Simulation summary

Task: estimate the r2SCAN+rVV10 result for CdS2O3·2H2O (P21/c).
Answer: specific heat cv at 298 K 0.682 J g⁻¹ K⁻¹

Q: What does r2SCAN+rVV10 give for TlV3O6(SeO3)2 (P63)?
A: The specific heat cv at 298 K is 0.464 J g⁻¹ K⁻¹.

Q: What does r2SCAN give for rhombohedral ScAlCO (R-3m)?
A: The specific heat cv at 298 K is 0.707 J g⁻¹ K⁻¹.

Task: estimate the r2SCAN result for monoclinic Li2CoGeS4 (Pc).
Answer: specific heat cv at 298 K 0.633 J g⁻¹ K⁻¹

Q: What does r2SCAN give for orthorhombic RbSm2CuS4 (Cmcm)?
A: The specific heat cv at 298 K is 0.324 J g⁻¹ K⁻¹.

Q: What does r2SCAN+rVV10 give for In4AsP3 (P-43m)?
A: The specific heat cv at 298 K is 0.291 J g⁻¹ K⁻¹.

Q: What does r2SCAN+U give for orthorhombic NiCoF4 (Cmmm)?
A: The specific heat cv at 298 K is 0.652 J g⁻¹ K⁻¹.

Task: estimate the r2SCAN+U+rVV10 result for MoC4O4F6 (P-1).
Answer: specific heat cv at 298 K 0.701 J g⁻¹ K⁻¹